HSE06@PBE gives Ge4S2SeTe (Pm) a calculated smallest direct gap of 1.138 eV.

GGA-PBE gives CoCuAl2 (P4/mmm) (at 4 GPa) (remark: doubtful) a mean Fermi speed of 5.808 10⁵ m/s.

Experiment gives YH3 (P-3c1) a bulk modulus of 77.5 GPa. PET-OMat-S (machine-learned potential) gives YH3 (Pm-3m) a bulk modulus B0 of 37 GPa.

In the lab, GeO2 (P3221) shows a formation enthalpy of -537.6 kJ/mol (hexagonal). SevenNet-0+D3(BJ) (machine-learned potential) gives α-quartz GeO2 (P3221) a formation energy of -1.70 eV/atom.